Simulation summary

Task: estimate the r²SCAN+rVV10 result for Li₂MgF₄ (R-3m).
Answer: D_calc 2.44 g/cm3, formation energy with respect to competing phases 159 meV/atom and cohesive energy Ec 4.56 eV per atom

Q: What does r²SCAN+rVV10 give for LiVSe₂ (P-3m1)?
A: The ΔEf is -1.2 eV per atom.

Q: What does r²SCAN linear response, mean field give for Li₂FeN₂ (Ibam)?
A: The T_N^MFA (linear response) is 1907 K.

Q: What does r²SCAN fit to orders, Monte Carlo give for VO (Pmmn)?
A: The T_N (fit to magnetic configurations) is 1226 K.

Q: What does r2SCAN meta-GGA give for Mg₄Co₅Si₃ (Amm2)?
A: The largest local moment is 1.61 μB, the magnetic polarization J is 0.20 T, the abs((N_↑ − N_↓)/(N_↑ + N_↓)) at EF is 17 % and the energy by which FM order is favored over the best competing order is -10 meV per magnetic atom.

Task: estimate the r2SCAN meta-GGA result for Ag₂BaHg₂O₄ (P4/nbm).
Answer: total magnetic moment per atom 0.0 Bohr magnetons per atom

Task: estimate the DFT (PBE) result for L12 Mg₃Sn.
Answer: total magnetic moment per atom 0.0 Bohr magnetons per atom

Task: estimate the r²SCAN+rVV10 result for TlCuAu₄S₃ (Cc).
Answer: mean atomic volume 21 Å³ per atom

Q: What does DFT (PBE) give for Na₂Cr₂O₇ (sodium dichromate) (C2)?
A: The computed band gap Eg is 2.7 eV.

Task: estimate the r²SCAN+U result for LiZnFeF₆ (P-42₁m) (element: Li).
Answer: binding energy averaged over all Li atoms in the crystal 6.82 eV per atom, mean deinsertion voltage from the starting composition to the Li-free host 6.82 V, ΔV/V0 on Li insertion (V0 = volume of the Li-free host) -0.4 %, E_hull of the fully Li-depleted phase (that phase excluded from the hull) 71 meV/atom and average voltage for complete lithium deintercalation 6.82 V

Task: estimate the r²SCAN+rVV10 result for CsTlTe₂ (I-4m2).
Answer: D_calc 6.04 g/cm3, formation energy with respect to competing phases 59 meV/atom and cohesive energy Ec 2.68 eV per atom

Task: estimate the r2SCAN meta-GGA result for Sr₂Pt₂InH₂ (C2/c) (spin polarisation off).
Answer: D_calc 8.46 g/cm3, cohesive energy Ec 3.82 eV per atom and density of states at the Fermi level 0.40 per eV per atom

Q: What does DFT (PBE) give for Ti₂VSi₆ (C222)?
A: The D_calc is 4.25 g/cm3, the formation energy with respect to competing phases is 13 meV/atom, the cohesive energy Ec is 5.34 eV per atom and the density of states at the Fermi level is 0.34 per eV per atom.

Q: What does DFT (PBE) give for BaNiMn₂O₆ (C2/m)?
A: The D_calc is 4.89 g/cm3, the formation energy with respect to competing phases is 11 meV/atom and the cohesive energy Ec is 5.15 eV per atom.

Q: What does r²SCAN+rVV10 give for KCuF₄ (C2/c)?
A: The largest local moment is 1.13 μB, the magnetic polarization J is 0.00 T and the energy by which FM order is favored over the best competing order is -174 meV per magnetic atom.

Q: What does DFT (PBE) give for TiOsSi (P-62m)?
A: The computed band gap Eg is 0.0 eV.